Computed values

At the evGW0@r2SCAN level, Cs2Mg2PSb (space group P4mm) shows a calculated band gap of 2.05 eV. According to DFT-PBEsol, 8H-carborundum (uniaxially strained by +1.5% along [0001]) has a calculated band gap of 1.59 eV. When unstrained SiC (8H, P63mc) is measured, the band gap is 2.86 eV (indirect, exciton gap).